Simulation summary

At the DFT (PBEsol) level, Sc4MgZn3Sn4 (space group Imm2) shows a D(E) averaged from about 0.4 eV below to about 0.4 eV above E_F of 0.443 states/eV per atom.
According to vdW-DF-cx, Cu2NiGeS4 (space group I-4) has a D(E) averaged from about 0.2 eV below to about 0.2 eV above E_F of 0.762 states/eV per atom.